Computed values

crystal, system, theory, remark, lower limit of log_10[R_uptake(Mo(110))/R_uptake(SiO2)] at 250 °C, lower limit of log_10[R_uptake(Mo(110))/R_uptake(SiO2)] at 350 °C, "upper bound for the uptake rate on Mo(110) relative to that on SiO2, as log10, at 250 °C", "upper bound for the uptake rate on Mo(110) relative to that on SiO2, as log10, at 350 °C"
bare Mo(110) versus amorphous SiO2 with 4.1 OH per nm², "initial uptake of tricarbonyl(trimethylenemethane)ruthenium with no inhibitor, precursor at 10 Pa", transition-state theory on r²SCAN+rVV10 (no better than guessing on published processes), "this method missed its lab check on sticking probabilities; first steps on ideal surfaces, not a film's selectivity; one patch of a glass that a learned potential made; the limits are for a further step that takes 1 s or no time; the reference surface relaxed to a lower form; the slab has a lower form; this approach missed its lab check on selectivity; uptake on Mo(110) may be too high", 7.3, 7.0, 8.8, 10.3